DFT results

PtPdSi (space group Pnma, orthorhombic) was studied in HSE06, where its density of states within about 0.4 eV of the Fermi level equals 0.141 states/eV per atom.
Within HSE06, Ir₃Sn₇ (space group Im-3m, cubic) is found to have a density of states within about 0.4 eV of the Fermi level of 0.130 states/eV per atom.
Ta3Ti2V2C7 (space group R-3m) was studied in r²SCAN, where its density of states within about 0.4 eV of the Fermi level equals 0.342 states/eV per atom.
A selenium substitutional on nitrogen (site 4 of 4) in HfZr₇N₈ (space group C2/m, monoclinic) (substitution level 1/24) was studied in MGGAC, where its density of states within about 0.4 eV of the Fermi level equals 0.332 states/eV per atom.
Within r²SCAN, neutral yttrium on the manganese site in YMn₂Ge₂ (space group I4/mmm, tetragonal) (25-atom supercell) is found to have a density of states within about 0.4 eV of the Fermi level of 0.526 states/eV per atom, a spin polarisation near the Fermi level of -38.43 %, a net spin moment of the cell of 31.2 μB and a largest spin moment on one atom of 3.656 μB.
Au substituting for Pd in WPd12 (space group Im-3) (1 in 24) was studied in SOGGA, where its density of states within about 0.4 eV of the Fermi level equals 1.092 states/eV per atom.
Within PBEsol, neutral tin on the palladium site (site 2 of 3) in Pd₅CuSn₂ (space group Pbam, orthorhombic) (32-atom supercell) is found to have a density of states within about 0.4 eV of the Fermi level of 0.413 states/eV per atom.
Au₃Cd₅ (space group C2/c, monoclinic) was studied in r2SCAN+SOC, where its density of states within about 0.4 eV of the Fermi level equals 0.215 states/eV per atom.
Ta₂Mn₃Ge (space group R-3m, rhombohedral) was studied in PBEsol, where its density of states within about 0.4 eV of the Fermi level equals 0.953 states/eV per atom, its spin polarisation near the Fermi level equals 45.99 % and its largest spin moment on one atom equals 1.119 μB.
Within PBEsol, a neutral vacancy on the zirconium sublattice in MgZrAuAg (space group F-43m, cubic) (32-atom supercell) is found to have a density of states within about 0.4 eV of the Fermi level of 0.556 states/eV per atom.
Neutral rhodium on the platinum site in RuRhPtAl₃ (space group Amm2, orthorhombic) (24-atom supercell) was studied in PBEsol, where its density of states within about 0.4 eV of the Fermi level equals 0.213 states/eV per atom.
A neutral Se-on-W antisite (next to 6 S) in W3VS6Se2 (space group Imm2) (24-atom cell) was studied in TM, where its density of states within about 0.4 eV of the Fermi level equals 0.269 states/eV per atom.